At the r2SCAN ΔSCF on r2SCAN+rVV10 geometries level, a C atom (bonded to 2 H and 2 C; one of 2 alike) of intact adsorbed trimethyl(pyrrolidino)silane on (0001) face of ruthenium with 25% of its hcp hollows filled by oxygen in a 2×2 superstructure (surface coverage 0.99 nm⁻²) (remark: its lab check passed, but had no case like this) shows an E_B(C 1s) (E_F = 0, calibrated to one experimental line) of 284.58 eV.